First-principles data

bare W(110) versus amorphous Si3N4 with 4.3 NH2 and 4.3 NH per nm², initial uptake of MoOF4 after the inhibitor (dimethylamino)trimethylsilane (100 Pa; a full layer wherever it stays), precursor at 10 Pa by transition-state theory on r²SCAN+rVV10 (no better than guessing on published processes) (remark: this method missed its lab check on sticking probabilities; first steps on ideal surfaces, not a film's selectivity; one patch of a glass that a learned potential made; the slab has a lower form; this approach missed its lab check on selectivity; uptake on W(110) may be too low) -> log10 of the W(110)/Si$_3$N$_4$ uptake rate ratio at 250 °C 0.0